| Compound | System | Functional | Remark | Thermodynamically stable charge state for E<sub>F</sub> at the Si<sub>0.25</sub>Ge<sub>0.75</sub> valence band maximum [e] | Lowest-energy charge state with the Fermi level at the Si<sub>0.25</sub>Ge<sub>0.75</sub> CBM [e] |
|---|---|---|---|---|---|
| a Ge vacancy near the interface of SiO2 on relaxed Si0.25Ge0.75(001) | 3.3 Å into the Si0.25Ge0.75 from interface 2, at a site bonded to 3 Ge + 1 Si | r2SCAN | one site in one model; shallow levels aren't counted; a nearby site is lower; a lower state of another sort isn't counted | -1 | -2 |